DFT results

crystal; case; theory; remark; result
aqueous Ge-H bond hydrolysis in Ge(GeH3)2F-H (a Ge model cluster); associative pathway in pure water, 3 extra explicit H2O; ωB97M-V/C-PCM//B3LYP-D4; "this method missed its lab check; no saddle was found, so a constrained structure stands in for it"; Gibbs free energy of the first transition state (Ge-O bond formation) relative to the separated reactants at 25 °C 33.6 kJ/mol
the reaction SiCl2CH3* → SiClCH3* + Cl* on W(110); -; harmonic transition-state theory on optB88-vdW//rev-vdW-DF2; "the same calculation in rev-vdW-DF2 missed its lab check on barriers; further bonds break past the saddle"; "log10 k_fwd (s⁻¹) at 200 °C 12.3; log10 k_fwd (s⁻¹) at 300 °C 12.4; log10 k_fwd (s⁻¹) at 400 °C 12.5; log10 of the reverse rate coefficient in s⁻¹ per surface site at 300 °C, for unit coverages of the reacting species 9.5"